Relaxed structures from a DFT study of the P vacancy at the P core of the Lomer edge dislocation in InP (F-43m)

They can include metastable forms and reference structures, such as a clean host or a free molecule. Learned potentials proposed many of the starting structures, and made any amorphous part.

The defect in the dipole's cell (In280P279, charge -2), relaxed in r2SCAN:
559
Lattice="20.6708 -20.9767 -2.0937 20.6722 20.9767 2.0832 0 0 16.707" pbc="T T T"
In 20.652 -18.741 -0.004
P 22.832 -17.25 -0.005
P 18.66 -17.199 0.004
In 21.257 -12.763 -0.005
In 25.394 -12.792 -0.009
In 17.2 -12.633 -0.002
In 13.092 -12.522 -0.008
P 23.344 -11.25 -0.007
P 27.551 -11.338 -0.01
P 19.278 -11.189 -0.005
P 11.021 -11.103 -0.004
P 15.185 -11.137 -0.01
In 8.951 -6.913 -0.003
In 13.092 -6.913 -0.005
In 17.179 -6.838 -0.004
In 21.203 -6.729 -0.006
In 25.367 -6.714 -0.008
In 29.59 -6.632 -0.009
In 33.794 -6.632 -0.006
P 11.021 -5.528 -0.004
P 6.934 -5.427 -0.004
P 15.109 -5.427 -0.004
P 19.117 -5.229 -0.005
P 23.237 -5.212 -0.009
P 27.421 -5.151 -0.005
P 35.962 -5.152 -0.003
P 31.692 -5.041 -0.006
In 9.652 -1.215 -0.004
In 12.392 -1.215 -0.004
In 1.563 -0.752 0.001
In 5.722 -0.837 -0.003
In 16.322 -0.836 -0.003
In 20.483 -0.752 -0.006
In 24.704 -0.71 -0.01
In 38.687 -0.708 -0.002
In 29.002 -0.597 0.009
In 34.356 -0.496 0.029
P 32.805 1.587 0.202
In 30.213 3.279 1.725
P 20.224 -20.196 2.086
In 23.126 -15.775 2.08
In 19.011 -15.737 2.085
P 25.282 -14.302 2.08
P 21.119 -14.238 2.084
P 17.162 -14.043 2.102
In 27.552 -9.784 2.078
In 11.027 -9.696 2.074
In 15.198 -9.721 2.075
In 19.293 -9.745 2.085
In 23.367 -9.745 2.081
P 8.927 -8.321 2.081
P 13.122 -8.319 2.082
P 17.251 -8.267 2.081
P 21.312 -8.209 2.082
P 25.454 -8.24 2.079
P 29.622 -8.195 2.078
In 11.023 -4.12 2.084
In 7.064 -4.008 2.083
In 14.98 -4.01 2.085
In 18.898 -3.76 2.082
In 23.024 -3.721 2.078
In 27.284 -3.622 2.08
In 36.103 -3.622 2.078
In 31.694 -3.474 2.079
P 9.073 -2.568 2.084
P 12.973 -2.569 2.084
P 5.255 -2.271 2.085
P 16.789 -2.272 2.084
P 20.879 -2.213 2.08
P 25.05 -2.188 2.076
P 38.336 -2.187 2.083
P 29.375 -2.069 2.093
P 34.011 -2.069 2.066
In 8.498 2.019 2.085
In 13.546 2.019 2.085
In 4.192 2.196 2.086
In 17.853 2.195 2.083
In 22.063 2.234 2.08
In 26.22 2.28 2.066
In 37.168 2.28 2.093
P 11.023 3.217 2.084
P 6.449 3.621 2.086
P 15.596 3.62 2.084
P 19.883 3.725 2.081
P 24.055 3.776 2.071
P 27.888 4.144 2.066
P 35.498 4.142 2.093
In 8.943 8.022 2.084
In 13.101 8.022 2.085
In 17.322 8.184 2.084
In 21.458 8.214 2.08
In 25.515 8.345 2.077
In 29.622 8.455 2.082
P 11.022 9.617 2.085
P 15.164 9.638 2.086
P 19.371 9.726 2.083
P 23.437 9.788 2.08
P 27.53 9.84 2.085
In 25.536 14.14 2.079
In 21.512 14.249 2.082
In 17.348 14.264 2.087
P 23.597 15.748 2.081
P 19.477 15.766 2.086
In 33.175 3.27 2.434
P 30.58 1.586 3.957
In 31.909 5.4 3.988
In 29.031 -0.497 4.131
P 29.831 6.925 4.069
In 20.699 -18.752 4.175
P 18.732 -17.194 4.178
P 22.861 -17.249 4.171
In 21.266 -12.762 4.172
In 25.4 -12.792 4.168
In 17.217 -12.626 4.194
In 13.115 -12.478 4.166
P 27.556 -11.338 4.167
P 19.292 -11.183 4.18
P 23.351 -11.248 4.169
P 11.029 -11.099 4.162
P 15.217 -11.111 4.173
In 8.955 -6.914 4.167
In 13.094 -6.916 4.171
In 17.183 -6.838 4.169
In 21.205 -6.729 4.17
In 25.369 -6.713 4.166
In 29.594 -6.632 4.164
In 33.797 -6.632 4.168
P 11.025 -5.529 4.171
P 6.937 -5.428 4.17
P 15.111 -5.43 4.173
P 19.119 -5.229 4.17
P 23.239 -5.211 4.166
P 27.425 -5.152 4.161
P 35.965 -5.152 4.164
P 31.695 -5.04 4.165
In 9.653 -1.217 4.174
In 12.393 -1.219 4.175
In 1.562 -0.752 4.175
In 5.722 -0.837 4.173
In 16.322 -0.839 4.173
In 20.479 -0.757 4.169
In 24.699 -0.709 4.16
In 38.683 -0.709 4.169
In 34.386 -0.599 4.151
P 7.936 0.625 4.174
P 14.11 0.624 4.174
P 3.752 0.747 4.176
P 18.291 0.746 4.172
P 22.486 0.779 4.169
P 36.671 0.847 4.184
P 26.699 0.858 4.163
P 32.79 1.424 4.213
In 11.026 4.814 4.172
In 6.656 5.114 4.173
In 15.399 5.115 4.171
In 19.612 5.203 4.167
In 23.752 5.242 4.156
In 27.751 5.546 4.162
In 35.736 5.568 4.174
P 8.923 6.453 4.173
P 13.13 6.453 4.172
P 17.448 6.672 4.171
P 21.631 6.734 4.164
P 25.634 6.911 4.162
P 33.766 7.096 4.177
In 11.023 11.184 4.173
In 15.166 11.193 4.173
In 19.351 11.232 4.171
In 23.424 11.233 4.168
In 27.518 11.26 4.162
P 17.264 12.736 4.173
P 25.466 12.711 4.165
P 13.096 12.782 4.174
P 21.406 12.768 4.17
In 23.818 17.218 4.168
In 19.692 17.256 4.174
P 21.836 18.765 4.171
In 29.685 8.393 6.136
In 27.292 -3.608 6.232
In 31.691 -3.472 6.249
P 25.05 -2.185 6.248
P 34.021 -2.086 6.245
P 29.382 -2.039 6.21
In 26.112 2.279 6.248
In 29.94 2.781 6.168
P 27.822 4.091 6.243
P 35.565 4.091 6.248
In 25.533 8.339 6.25
P 27.578 9.796 6.207
In 25.536 14.142 6.249
P 20.235 -20.2 6.263
In 23.125 -15.773 6.259
In 19.005 -15.728 6.264
P 25.282 -14.3 6.257
P 21.116 -14.235 6.262
P 17.115 -14.073 6.271
In 27.554 -9.783 6.254
In 11.018 -9.702 6.252
In 15.211 -9.7 6.258
In 19.3 -9.741 6.268
In 23.37 -9.743 6.257
P 8.927 -8.323 6.253
P 13.117 -8.326 6.257
P 17.264 -8.254 6.263
P 21.317 -8.205 6.261
P 25.457 -8.239 6.253
P 29.623 -8.194 6.252
In 11.023 -4.125 6.263
In 7.066 -4.012 6.259
In 14.982 -4.014 6.263
In 18.894 -3.769 6.264
In 23.024 -3.721 6.254
In 36.112 -3.637 6.255
P 9.074 -2.572 6.261
P 12.973 -2.574 6.262
P 5.258 -2.273 6.261
P 16.789 -2.275 6.261
P 20.875 -2.218 6.258
P 38.338 -2.189 6.256
In 8.506 2.018 6.262
In 13.541 2.018 6.261
In 4.212 2.193 6.265
In 17.835 2.194 6.259
In 22.018 2.228 6.255
In 37.272 2.277 6.266
In 33.456 2.754 6.334
P 11.024 3.218 6.261
P 6.461 3.622 6.263
P 15.586 3.622 6.26
P 19.857 3.729 6.258
P 23.987 3.785 6.254
P 31.707 4.492 6.315
In 8.948 8.022 6.261
In 13.105 8.022 6.26
In 17.328 8.184 6.258
In 21.469 8.212 6.252
P 11.026 9.617 6.261
P 15.169 9.638 6.261
P 19.38 9.724 6.257
P 23.453 9.782 6.253
In 21.513 14.249 6.258
In 17.35 14.263 6.259
P 23.598 15.749 6.255
P 19.478 15.766 6.261
P 22.862 -17.248 8.348
In 25.398 -12.79 8.346
P 27.554 -11.335 8.344
P 23.35 -11.246 8.347
P 11.021 -11.09 8.349
In 8.951 -6.925 8.348
In 13.092 -6.925 8.35
In 21.203 -6.727 8.35
In 25.369 -6.709 8.336
In 29.589 -6.632 8.34
In 33.797 -6.634 8.343
P 11.022 -5.539 8.349
P 6.937 -5.434 8.346
P 23.237 -5.21 8.344
P 35.968 -5.157 8.345
P 27.425 -5.143 8.323
P 31.692 -5.043 8.335
In 9.652 -1.219 8.349
In 12.392 -1.219 8.349
In 16.319 -0.84 8.348
In 20.475 -0.758 8.344
In 24.693 -0.716 8.339
In 38.695 -0.719 8.347
In 28.974 -0.633 8.338
In 34.422 -0.645 8.347
P 14.108 0.625 8.349
P 18.288 0.746 8.347
P 22.481 0.778 8.343
P 26.698 0.849 8.334
P 30.576 1.387 8.288
In 11.024 4.816 8.35
In 15.392 5.116 8.348
In 19.594 5.205 8.346
In 23.716 5.25 8.342
In 27.712 5.51 8.336
In 35.686 5.507 8.342
P 13.125 6.455 8.35
P 17.437 6.676 8.348
P 21.605 6.742 8.345
P 25.608 6.903 8.337
P 29.596 7.148 8.322
In 11.025 11.185 8.348
In 15.168 11.193 8.349
In 19.354 11.231 8.345
In 23.429 11.23 8.34
In 27.536 11.234 8.288
P 17.266 12.736 8.347
P 25.481 12.695 8.32
P 13.098 12.782 8.348
P 21.41 12.766 8.344
In 23.821 17.216 8.344
In 19.695 17.256 8.348
P 21.839 18.764 8.346
In 20.702 -18.751 8.35
P 18.733 -17.194 8.353
In 21.265 -12.758 8.35
In 17.204 -12.641 8.358
In 13.138 -12.434 8.372
P 19.28 -11.193 8.353
P 15.235 -11.083 8.364
In 17.171 -6.853 8.368
P 15.107 -5.434 8.351
P 19.109 -5.239 8.355
In 1.57 -0.759 8.354
In 5.725 -0.84 8.35
P 7.937 0.625 8.35
P 3.757 0.745 8.353
P 36.689 0.847 8.353
P 32.807 1.365 8.404
In 6.656 5.116 8.351
In 31.702 5.843 8.377
P 8.923 6.455 8.35
P 33.807 7.152 8.369
P 20.235 -20.199 10.438
In 23.121 -15.772 10.436
In 18.999 -15.727 10.441
P 25.279 -14.3 10.434
P 21.11 -14.235 10.438
P 17.107 -14.074 10.445
In 27.549 -9.781 10.433
In 31.691 -9.789 10.433
In 11.025 -9.701 10.445
In 19.287 -9.746 10.442
In 23.364 -9.742 10.435
P 8.926 -8.326 10.441
P 13.117 -8.322 10.445
P 21.306 -8.209 10.437
P 25.452 -8.235 10.428
P 29.618 -8.191 10.431
In 11.02 -4.126 10.435
In 7.062 -4.015 10.435
In 14.977 -4.013 10.438
In 18.893 -3.763 10.437
In 23.018 -3.723 10.432
In 27.267 -3.647 10.425
In 36.12 -3.647 10.441
In 31.694 -3.499 10.433
P 9.071 -2.574 10.436
P 12.969 -2.573 10.437
P 5.256 -2.276 10.437
P 16.785 -2.274 10.437
P 20.873 -2.215 10.434
P 25.045 -2.191 10.429
P 38.341 -2.192 10.437
P 29.361 -2.105 10.425
P 34.025 -2.106 10.441
In 8.505 2.018 10.438
In 13.539 2.018 10.437
In 4.213 2.192 10.441
In 17.831 2.193 10.435
In 22.013 2.225 10.431
In 26.103 2.265 10.423
In 37.285 2.264 10.442
In 29.915 2.756 10.379
P 11.022 3.219 10.438
P 6.461 3.622 10.439
P 15.583 3.622 10.437
P 19.853 3.729 10.435
P 23.982 3.783 10.429
P 27.813 4.082 10.427
P 35.574 4.081 10.438
P 31.694 4.463 10.432
In 8.945 8.024 10.438
In 13.1 8.024 10.438
In 17.318 8.187 10.437
In 21.45 8.22 10.433
In 25.511 8.336 10.424
In 29.577 8.542 10.409
P 11.023 9.62 10.438
P 15.162 9.642 10.439
P 19.365 9.732 10.437
P 23.435 9.785 10.429
P 27.48 9.893 10.418
In 25.545 14.124 10.413
In 21.514 14.25 10.431
In 17.353 14.259 10.437
P 23.607 15.739 10.425
P 19.479 15.766 10.436
In 15.18 -9.742 10.493
P 17.235 -8.281 10.461
In 33.471 2.755 10.487
In 20.697 -18.75 12.526
P 18.728 -17.192 12.528
P 22.858 -17.248 12.524
In 21.248 -12.763 12.53
In 25.388 -12.791 12.524
In 17.183 -12.638 12.532
P 27.547 -11.337 12.521
P 19.263 -11.195 12.529
P 23.337 -11.25 12.524
P 11.015 -11.098 12.536
In 8.95 -6.916 12.527
In 13.088 -6.914 12.532
In 17.18 -6.835 12.533
In 21.201 -6.728 12.525
In 25.363 -6.717 12.521
In 29.589 -6.634 12.523
In 33.796 -6.632 12.527
P 11.018 -5.529 12.527
P 6.933 -5.429 12.526
P 15.106 -5.428 12.529
P 19.116 -5.227 12.528
P 23.236 -5.211 12.522
P 27.418 -5.156 12.521
P 35.96 -5.143 12.544
P 31.693 -5.042 12.531
In 9.65 -1.22 12.524
In 12.39 -1.219 12.525
In 1.568 -0.76 12.529
In 5.723 -0.84 12.526
In 16.317 -0.839 12.525
In 20.474 -0.758 12.522
In 24.692 -0.719 12.519
In 38.694 -0.716 12.526
In 28.965 -0.645 12.519
In 34.413 -0.633 12.528
P 7.935 0.625 12.526
P 14.105 0.625 12.525
P 3.755 0.746 12.529
P 18.286 0.746 12.523
P 22.48 0.777 12.519
P 26.698 0.847 12.513
P 36.689 0.849 12.531
P 30.579 1.366 12.463
In 11.021 4.816 12.527
In 6.653 5.116 12.528
In 15.388 5.116 12.525
In 19.59 5.204 12.524
In 23.71 5.249 12.518
In 27.701 5.508 12.524
In 35.675 5.509 12.53
In 31.686 5.844 12.487
P 8.92 6.455 12.527
P 13.122 6.455 12.526
P 17.433 6.676 12.525
P 21.6 6.742 12.52
P 25.599 6.904 12.511
P 33.792 7.149 12.542
P 29.581 7.152 12.496
In 15.162 11.196 12.528
In 19.343 11.237 12.527
In 23.415 11.238 12.514
In 27.504 11.278 12.522
P 17.257 12.743 12.532
P 25.45 12.724 12.518
P 13.093 12.787 12.529
P 21.397 12.773 12.521
In 23.824 17.205 12.518
In 19.698 17.253 12.527
P 21.844 18.757 12.523
In 13.031 -12.582 12.644
P 15.138 -11.18 12.574
P 32.809 1.387 12.579
In 29.931 2.755 14.532
P 31.679 4.494 14.55
P 20.227 -20.195 14.614
In 23.104 -15.773 14.615
In 18.964 -15.734 14.625
P 25.267 -14.303 14.611
P 21.086 -14.242 14.617
P 17.081 -14.066 14.619
In 27.549 -9.784 14.61
In 11.016 -9.696 14.624
In 15.197 -9.717 14.62
In 19.291 -9.744 14.614
In 23.364 -9.745 14.612
P 8.921 -8.319 14.616
P 13.115 -8.321 14.617
P 17.249 -8.266 14.617
P 21.309 -8.209 14.612
P 25.451 -8.24 14.611
P 29.619 -8.194 14.61
In 11.02 -4.12 14.615
In 7.062 -4.01 14.614
In 14.979 -4.008 14.616
In 18.896 -3.759 14.615
In 23.02 -3.722 14.61
In 27.274 -3.636 14.611
In 36.093 -3.607 14.635
In 31.696 -3.471 14.617
P 9.07 -2.568 14.615
P 12.97 -2.569 14.615
P 5.253 -2.272 14.616
P 16.788 -2.27 14.615
P 20.877 -2.211 14.613
P 25.048 -2.189 14.609
P 38.335 -2.185 14.618
P 29.365 -2.084 14.622
In 8.503 2.018 14.614
In 13.538 2.018 14.614
In 4.209 2.193 14.617
In 17.832 2.192 14.611
In 22.016 2.225 14.607
In 26.115 2.277 14.6
In 37.275 2.279 14.617
P 11.021 3.218 14.615
P 6.458 3.622 14.616
P 15.583 3.621 14.613
P 19.854 3.728 14.611
P 23.984 3.783 14.605
P 27.822 4.092 14.617
P 35.565 4.091 14.622
In 8.94 8.024 14.616
In 13.097 8.024 14.615
In 17.315 8.186 14.614
In 21.449 8.216 14.61
In 25.497 8.352 14.588
In 29.6 8.501 14.614
P 11.019 9.619 14.615
P 15.159 9.641 14.616
P 19.363 9.729 14.613
P 23.422 9.795 14.602
P 27.497 9.866 14.608
In 25.533 14.139 14.614
In 21.51 14.249 14.613
In 17.344 14.268 14.625
P 23.596 15.748 14.613
P 19.476 15.767 14.617
P 34.002 -2.038 14.657
In 33.446 2.782 14.698
P 7.934 0.626 16.703
P 14.109 0.626 16.702
P 3.752 0.747 16.705
P 18.293 0.747 16.7
P 22.491 0.781 16.696
P 26.716 0.847 16.681
P 36.687 0.859 16.703
P 30.595 1.428 16.656
In 11.019 4.815 16.704
In 6.646 5.116 16.705
In 15.388 5.114 16.703
In 19.589 5.201 16.702
In 23.704 5.239 16.698
In 35.636 5.545 16.704
In 27.651 5.57 16.692
P 8.915 6.453 16.703
P 13.121 6.453 16.703
P 17.432 6.674 16.702
P 21.597 6.738 16.698
P 25.552 6.934 16.68
P 29.62 7.098 16.686
In 11.021 11.185 16.704
In 15.163 11.193 16.706
In 19.349 11.232 16.703
In 23.422 11.233 16.697
In 27.517 11.256 16.706
P 17.261 12.737 16.707
P 25.464 12.71 16.701
P 13.093 12.783 16.707
P 21.403 12.769 16.701
In 23.816 17.217 16.701
In 19.69 17.257 16.706
P 21.835 18.765 16.704
P 33.557 6.927 16.795
In 31.478 5.404 16.876
